Simulation summary

Compound, System, Functional, Remark, Activation energy offset from molybdenum self-diffusion by vacancy hopping (migration energy difference minus vacancy binding energy) [eV]
Sb on Mo's site in amorphous Mo2C, mean over sites, DFT (r2SCAN), not checked against measurements; a learned potential made the glass; some hops differ from the host atom's; only 2 sites gave a value; sites were chosen for an easy hop of the host's atom, -0.82